Computed values

AsCsNa2 (R-3m) by AM05 → energy difference ΔE with respect to the Pmmn phase 37.60 meV per atom
Au3Cu (P21/m) by PET-OMat-S (machine-learned potential) → energy difference ΔE with respect to the Pmmn phase -1.46 meV per atom